DFT results

Q: What does r2SCAN+rVV10 give for Lu3 P3 S2 Zn2 (R-3m)?
A: The bulk modulus K is 88 GPa.

Task: estimate the r2SCAN+D4 result for Cl4 N2 O4 S5 (C2).
Answer: formation energy per atom -0.33 eV/atom